First-principles data

Hf₄Nb₂TiC₇ (space group Imm2, no. 44), N at the C position (site 3 of 7), 1-in-14 replacement; hybrid DFT (HSE06); electronic DOS in a window of about ±0.4 eV centered on the Fermi energy: 0.194 states/eV per atom
RuB2 (space group Pmmn), Ge substituting for Ru, 1 in 8; rev-vdW-DF2; electronic DOS in a window of about ±0.4 eV centered on the Fermi energy: 0.287 states/eV per atom
Cd3HgS2Se2 (space group R3m), (11-20) surface, 6.3 Å film; hybrid DFT (HSE06); EA: 3.99 eV
Cu3Si (space group Pmmn), Fe substituting for Cu (site 1 of 2), 1 in 24; DFT (r2SCAN); electronic DOS in a window of about ±0.4 eV centered on the Fermi energy: 0.280 states/eV per atom; near-EF spin polarization: -7.97 %; total spin magnetic moment of the cell: 2.383 μB; largest on-site spin moment: 2.518 μB
2H-tungsten disulfide (space group P6₃/mmc, no. 194); r²SCAN+rVV10; GH: 43.28 GPa; Young's modulus (Voigt–Reuss–Hill average): 104.8 GPa; C11: 256.2 GPa; C12: 59.40 GPa; C13: 10.04 GPa; C33: 48.91 GPa [measured: WS2 (P63/mmc): Young's modulus = 302.4 GPa (monolayer)]
Co3Pd (space group P4/mmm), neutral B interstitial, 32-atom cell; DFT (PBEsol) (remark: doubtful); total spin magnetic moment of the cell: 41.22 μB
Au3SnBi3, (10-11) film, about 14 Å thick (on the ordered crystal's own axes), with Pb for the outermost Bi; DFT (PBEsol); avg. NN distance rNN: 2.819 Å; thickness between the outermost atoms: 11.49 Å; nearest-neighbour separation between a substitutional atom and the host film: 2.848 Å
chalcopyrite zinc silicon arsenide (space group I-42d, no. 122), Sn at the Si position, 1-in-8 replacement; hybrid DFT (HSE06); computed widest gap in the density of states around EF: 1.792 eV; computed E_gap (HOMO-LUMO): 1.792 eV [measured: undoped ZnSiAs2 (chalcopyrite, I-42d): band gap = 1.7 eV (298 K)]
Hg₂Zn₂S₃Se (space group Cm, no. 8); DFT (r2SCAN); hole effective mass mh* harmonically averaged over directions: 0.251 m_e
Ca₂GeS₄ (space group Fddd, no. 70); DFT (r2SCAN); CBM effective mass: 0.61 m_e
RuRh4Al5 (space group P4/mmm), (110) surface, 4.2 Å film; BEEF-vdW (remark: doubtful: it includes the strain energy of another functional's geometry); γ_surf: 2.17 J/m^2
A15 Cr₃Ge, Sn at the Ge position, 1-in-8 replacement; PET-OMAD-S (machine-learned potential); substitution energy E_sub: 1.78 eV
Ba2Pd6GaAl (space group R-3), (11-20) surface, 13.3 Å film; DFT (PBEsol); vacuum work function: 3.76 eV
scandium(III) telluride (Sc₂Te₃) (space group P2₁/m, no. 11), (010) surface plane, 10.1 Å thin film; hybrid DFT (HSE06); avg. NN distance rNN: 2.782 Å; slab thickness between the outermost nuclei: 9.211 Å; smallest interatomic separation: 2.677 Å
alpha-gallium dibromide, (001) surface plane, 5.0 Å thin film; DFT (PBEsol); EA: 3.48 eV
potassium lanthanum sulfide (KLaS₂) (space group R-3m, no. 166); HSE12s; computed direct gap Eg,dir: 3.801 eV
Sr2Sn3O8 (space group C2/m); DFT (PBEsol); CBM effective mass: 0.35 m_e
LaSc₃O₆ (space group R3, no. 146), Sr at the La position, 1-in-4 replacement; DFT (PBEsol) (remark: doubtful: the moment doesn't fit the electron count, so bands are partly filled on this k-mesh); total spin magnetic moment of the cell: 0.833 μB; largest on-site spin moment: 0.065 μB
Mg₅AgZn₂ (space group Fmmm, no. 69), neutral vacancy on the Mg sublattice (14-fold site), 32-atom host supercell, chemical potentials taken from the elemental phases; MACE-MPA-0 (machine-learned potential); ΔEf: 0.97 eV
Mn₂SCl₂ (space group C2/m, no. 12), Fe at the Mn position, 1-in-12 replacement; hybrid DFT (HSE06); computed widest gap in the density of states around EF: 3.457 eV; computed E_gap (HOMO-LUMO): 3.457 eV; total spin magnetic moment of the cell: 1 μB; largest on-site spin moment: 4.540 μB
copper(III) fluoride (CuF₃), neutral vacancy on the Cu sublattice in a sheet, cell size N_atoms = 32; HISS; EA: 9.29 eV
LaPd₂Sb₂ (space group Cmme, no. 67), Y at the La position, 1-in-6 replacement; DFT (r2SCAN); electronic DOS in a window of about ±0.4 eV centered on the Fermi energy: 0.382 states/eV per atom
Fe₄CoPd₂Ni (space group P4mm, no. 99), (110) surface plane, 7.5 Å thin film; DFT (r2SCAN); electronic DOS in a window of about ±0.2 eV centered on the Fermi energy: 0.668 states/eV per atom; near-EF spin polarization: -54.57 %; largest on-site spin moment: 3.397 μB
ZrTi4Co (space group P4/mmm), (110) surface, 4.2 Å film; DFT (r2SCAN); total magnetic moment per atom: 0.01 μB per atom